At the PBEsol level, SrAl2TiO6 in I-42m shows a calculated band gap of 1.40 eV.
According to HSEsol, copper lead zirconium selenide (Cu₂PbZrSe₄) in Pm has a calculated band gap of 0.54 eV.
According to SevenNet-l3i5 (machine-learned potential), AsNbO₅ in Cc (remark: without LO-TO splitting) has a top zone-centre optical mode of 904 1/cm.
At the r2SCAN level, barium iron niobium oxide (Ba₂FeNbO₆) in P4/mmm (started as Amm2) shows a density of 6.412 g/cm^3, a mean NN distance of 2.150 Å, a cell parameter a of 4.033 Å, a lattice constant c of 8.268 Å and a shortest distance between iron and a neighbouring atom of 2.017 Å.